First-principles data

| Compound | Space group | System | Method | Remark | Result |
|---|---|---|---|---|---|
| Cu + Kr system (two neutral atoms in free space) | - | lowest electronic state found, the interaction energy over the bare nuclei's repulsion | scalar-relativistic r²SCAN | not checked against measurements | interatomic screening function at 0.6 Å separation 0.0374; interatomic screening function at 0.7 Å separation 0.0252; interatomic screening function at 0.8 Å separation 0.0162; interatomic screening function at 0.9 Å separation 0.0107; interatomic screening function at 1 Å separation 0.00727; interatomic screening function at 1.1 Å separation 0.00503 |
| SiH$_2$Cl$_2$ + HI → SiHCl$_2$I + H$_2$ (gas-phase protonolysis) | - | - | r²SCAN-D4//ωB97X-D3(BJ) | the same calculation in ωB97M-V missed its lab check on activation energies | ΔH‡(298 K) relative to separated reactants on the singlet surface 135.0 kJ mol⁻¹ |
| Sc- and Nb-codoped o-HfO$_2$ (Pca2₁), Sc at 3.12% and Nb at 3.12% of the cation sublattice | - | stress-free, one quasi-random Hf30ScNbO64 cell, uniform polarization reversal through the tetragonal structure | DFT-LDA | the same calculation in r2SCAN+rVV10 missed its lab check; real films switch at far lower fields | intrinsic switching field from the maximum slope of the energy path, forward 18.5 MV/cm; E$_c$,int from the path's maximum slope, backward direction 18.6 MV/cm |
| tetragonal SnO$_2$ (P42/mnm) with 2.08% of the O atoms replaced by H (1.1×10²¹ cm⁻³) | - | periodic array of neutral dopants, at the undoped r2SCAN lattice, no spin-orbit coupling | LAK on r²SCAN geometries | the same calculation in HSE06 missed its lab check | theoretical bandgap shift of the undoped host with the same number of added electrons and a uniform compensating background -0.002 eV; shift of the absorption edge to higher energy in the dopant-free host with the same number of extra electrons in jellium 1.446 eV; electron optical effective mass (undoped host, same electron concentration, jellium background) 0.407 m_e; unscreened free-carrier plasma energy of the undoped crystal with as many electrons and a uniform neutralising background 1.97 eV |
| Cu2O(100) with 5.6 bridging OH per nm² (a model of copper's native oxide) | - | reaction Ru(EtCp)2 → C14H17Ru* + H* (by C-H scission, and then H2O leaves to the gas; Ru(EtCp)2 = bis(ethylcyclopentadienyl)ruthenium) at a full inhibitor layer of (dimethylamino)trimethylsilane (bound by SiMe3(NMe2) + H* → SiC3H9* + C2H7N; 2.8 per nm²), less one molecule per cell,, 1.43 nm² cell | r²SCAN+rVV10 | not checked against measurements; from a constrained structure, not a true saddle; the highest top is that of the by-product's leaving; the true top may be higher | ΔE‡ relative to the separated reactants 0.88 eV; energy barrier with respect to the adsorbed state 1.75 eV; energy of an earlier top, at which the bonds change (relative to the separated reactants) 0.61 eV |
| Si-terminated PtSi(011) bearing a NH$_2$ adlayer (axes b < a < c) | - | 1.58 nm² cell | r²SCAN+rVV10//rev-vdW-DF2 | not checked against measurements; the surface itself rearranges; at best metastable in rev-vdW-DF2; may be far too high, as forms that rebuild the surface were set aside | average formation energy per adsorbate at a coverage of 12.7 nm⁻², relative to gas-phase NH$_3$ and H$_2$ -0.20 eV; average formation energy per adsorbate at a coverage of 13.3 nm⁻², relative to gas-phase NH$_3$ and H$_2$ 0.02 eV |
| low-density non-crystalline InGaZnO$_4$ (mass density 5.24 g/cm³) | - | Zn atom (bonded to 4 O; 3.36 Å from the defect) at an O vacancy (charge +2; the missing O was bonded to 1 Ga and 2 Zn; nearest metals Zn at 2.1 Å, Zn at 3.1 Å, Zn at 3.3 Å, Zn at 3.4 Å and In at 3.4 Å) | HSE06 on r²SCAN geometries | such values missed their lab check; a learned potential made the glass; includes a lasting rearrangement of the glass; the sign means little, as η is near 1 | ⁶⁷Zn NMR quadrupolar coupling parameter C_Q -26.4 MHz |
| O-vacancy defect in a sandwich of Pt(111), amorphous Al$_2$O$_3$ and Pt(111) | - | 9.0 Å from the electrode's outer plane at interface 2, in the amorphous Al2O3, at a site bonded to 3 Al, 9.9×10¹³ per cm² | r2SCAN meta-GGA | one site in one model | Bader electron transfer from the defect to the electrode 1.36; shortest distance across the vacancy, Al-Al 3.24 Å |
| surface decomposition of HCO* to CO* + H* on the Si termination of Mo$_3$Si(110) | - | - | r²SCAN+rVV10//rev-vdW-DF2 | not checked against measurements | surface reaction energy ΔE, each adsorbate in its own cell -0.59 eV |
| H interstitial in amorphous In-Ga-Zn-O (In:Ga:Zn = 4:2:3) | - | 168-atom sample no. 6 | HSE06 (relaxed in HSE06) | a learned potential made the glass; the activation energy is too high, to judge by measurements | long-range diffusion barrier relative to the most stable site, q = +1 1.18 eV |
| α-Al2O3 | R-3c | F on O's site next to interstitial H, charge -1, spin 1/2, about C1 symmetry, nucleus: O with 4 Al at 1.79 to 2.06 Å, 1.88 Å from the atom with the most spin | r²SCAN on HSE06 geometries | this charge is never the stable one | ¹⁷O quadrupolar coupling constant C$_Q$ 1.70 MHz; integrated spin magnetization in the atom's Voronoi volume 0.098 electrons |
| aqueous MoO$_2$(OH)-OMoO$_2$OH + H$_2$PO$_4$⁻ reaction (Mo–O cleavage, MoO$_3$ cluster model) | - | 3 further explicit waters, etchant at 1 mol/L, a path on which the metal first binds the new group | LC-ωPBE-D3(BJ)/SMD//B3LYP-D4 | this method missed its lab check; the vibrations don't confirm a saddle; the metal has fewer neighbors than in many solids, so may react far more easily than its film; the metal may hold too few waters; ωB97M-V's barriers on metals are below measured ones; forms with a further bridge, which can be much lower, were left out | largest free energy barrier at 25 °C measured from the reactants or any preceding minimum 33.2 kJ mol⁻¹; log10 of the per-bond transition state theory rate in s⁻¹ at 25 °C in 1 M etchant 7.0 |